Formula & Symmetry & Functional & Result \\
\hline
Rb2Ba6CuTa3Nb6O30 & P2/m, #10 & r2SCAN & crystallographic density D_x 5.92 g cm⁻³; energy relative to the most stable decomposition products 22 meV/atom; E_coh 6.46 eV/atom \\
Hf4In2C3 & P-3m1, #164 & r2SCAN & crystallographic density D_x 11.19 g cm⁻³; energy relative to the most stable decomposition products 44 meV/atom; E_coh 6.72 eV/atom; DOS at E_F 0.34 per eV per atom \\
Ag8CrV7F48 & C2/m, #12 & r2SCAN & crystallographic density D_x 3.94 g cm⁻³; energy relative to the most stable decomposition products 11 meV/atom; E_coh 4.09 eV/atom; DOS at E_F 0.00 per eV per atom \\
VSi2O6 & P-1, #2 & r2SCAN & crystallographic density D_x 3.32 g cm⁻³; energy relative to the most stable decomposition products 65 meV/atom; E_coh 6.25 eV/atom \\